* freestanding Ga2O3 membrane with (010) faces and 10 cation layers, taken from the β polymorph (C2/m), 12.2 × 3.0 × 5.8 Å cell setting, each surface with 2 × (2 N in place of 3 O) per 69 Å² cell: r2SCAN+rVV10 (remark: not checked against measurements; it may have no barrier to the lower form; only metastable) average bond length of nitrogen bonded to 4 cations within the film 1.93 Å, mean Bader partial charge of 4-fold cation-coordinated N in the film interior -1.63 e
* a free-standing (0001) film of 6 cation layers cut from wurtzite (P63mc) GaN, 2×2 cell, with 2 × (F⁻ added on the positive face and H⁺ added on the negative face) per 35 Å² cell: r2SCAN+rVV10 (remark: not checked against measurements) mean M–(μ_4-N) bond distance on the face with positive bound charge 1.93 Å, average Bader charge of N_4c on the P+ surface -1.60 e